Calculated properties

1. Ga3AlPAs3 [Cm], +2.4% biaxial strain in the (010) plane: GLLB-SC directionally averaged hole effective mass (harmonic mean) 0.170 m0